Computed values

Crystal; Symmetry; System; Method; Calculated band gap [eV]
ordered In0.2Al0.8P0.2Sb0.8; I-4; (100)-oriented surface, 9.6 Å thick; HSE12; 1.15